Simulation summary

With r2SCAN-D4//ωB97X-D3(BJ), we obtain for the gas-phase dissociative ionization e⁻ + GaHBr → GaBr + H⁺ + 2 e⁻ (remark: not checked against measurements) a reaction threshold energy from thermochemistry at 0 K of 14.75 eV.

Calculations on the Ti(NCO)3⁺ + NCO⁻ channel in the electron-impact ion-pair dissociation of gas-phase Ti(NCO)4 with r2SCAN-D4//ωB97X-D3(BJ) (remark: not checked against measurements) yield a reaction threshold energy from thermochemistry at 0 K of 8.93 eV.

With ωB97M-V//ωB97X-D3(BJ), we obtain for the gas-phase ion-pair formation e⁻ + RuI2(CO)4 → RuI(CO)4⁺ + I⁻ + e⁻ (remark: not checked against measurements) a reaction threshold energy from thermochemistry at 0 K of 6.69 eV.

With B2GP-PLYP-D3(BJ)//ωB97X-D3(BJ), we obtain for the gas-phase dissociative electron attachment e⁻ + InMe2(OtBu) → InMe(OtBu)⁻ + CH3 (remark: not checked against measurements) a reaction threshold energy from thermochemistry at 0 K of 0.80 eV.

With PBE0-D3(BJ)//ωB97X-D3(BJ), we obtain for the electron-induced loss of a singly charged oxygen cation from gas-phase NbOBr2 leaving neutral NbBr2 and 2 free electrons (remark: not checked against measurements) a reaction threshold energy from thermochemistry at 0 K of 20.96 eV.

With CCSD(T)//ωB97X-D3(BJ), we obtain for the OH⁻ + BF fragmentation channel in DEA to gaseous BF(OH) (remark: not checked against measurements) a reaction threshold energy from thermochemistry at 0 K of 2.13 eV.

With PBE0-D3(BJ)//ωB97X-D3(BJ), we obtain for the gas-phase dissociative ionization e⁻ + SnCl3(NSi2H6) → SnCl3⁺ + NSi2H6 + 2 e⁻ (remark: not checked against measurements) a reaction threshold energy from thermochemistry at 0 K of 11.86 eV.

Calculations on the GeH3⁻ + TaCl4 fragmentation channel in DEA to gaseous Ta(GeH3)Cl4 with ωB97M-V//ωB97X-D3(BJ) (remark: not checked against measurements) yield a reaction threshold energy from thermochemistry at 0 K of 0.06 eV.

With ωB97M-V//ωB97X-D3(BJ), we obtain for the gas-phase dissociative ionization e⁻ + InMe2(NMe3) → InMe2⁺ + NMe3 + 2 e⁻ (remark: not checked against measurements) a reaction threshold energy from thermochemistry at 0 K of 6.50 eV.

With B2GP-PLYP-D3(BJ)//ωB97X-D3(BJ), we obtain for ion-pair production in the gas phase (e + RuI(CO)2 → CO⁺ + RuI(CO)⁻ + e) (remark: not checked against measurements) a reaction threshold energy from thermochemistry at 0 K of 13.56 eV.

Calculations on the gas-phase dissociative electron attachment e⁻ + Si(NEt2)(OMe)2 → Si(OMe)2 + NEt2⁻ with PBE0-D3(BJ)//ωB97X-D3(BJ) (remark: not checked against measurements) yield a reaction threshold energy from thermochemistry at 0 K of 1.35 eV.

Calculations on the gas-phase dissociative electron attachment e⁻ + SeO2Br2 → SeO2Br + Br⁻ with CCSD(T)//ωB97X-D3(BJ) (remark: not checked against measurements) yield a reaction threshold energy from thermochemistry at 0 K of -1.78 eV.